{"compound": "Ru2B3C", "space_group": "Pmn21", "method": "r²SCAN+rVV10", "density of states N(E) averaged over approximately EF ± 0.4 eV [states/eV per atom]": 0.430}
{"compound": "Zn4SnGeSi2N8", "space_group": "P1", "method": "SCAN", "calculated direct gap Eg,dir [eV]": 2.286}
{"compound": "In4Te", "space_group": "P-421c", "method": "PET-OMat-S (machine-learned potential)", "volume per atom [Å³ per atom]": 30}
{"compound": "ordered PtSi0.25Ge0.75", "space_group": "R3, #146", "method": "GGA-PBE", "heat of formation [eV atom⁻¹]": -0.4}
{"compound": "Li6SiTe8W", "space_group": "P-42m, #111", "method": "r²SCAN", "remark": "doubtful: it includes the strain energy of another functional's geometry", "heat of formation [eV atom⁻¹]": -0.6}
{"compound": "BP", "system": "two-dimensional crystal", "method": "GGA-PBE", "E_vac − E_CBM [eV]": 4.2}
{"compound": "SnSi7", "space_group": "P-43m", "system": "+0.5% uniaxial strain along [110]", "method": "r²SCAN", "theoretical density [g cm⁻³]": 3.009, "average distance from each atom to its closest neighbor [angstrom]": 2.399, "shortest Si–X distance (X in the first shell) [angstrom]": 2.380, "longest Si bond length in the first coordination shell [angstrom]": 2.532}
{"compound": "CaCu5", "space_group": "F-43m, #216", "method": "GGA-PBE", "volume per atom [Å³ per atom]": 15}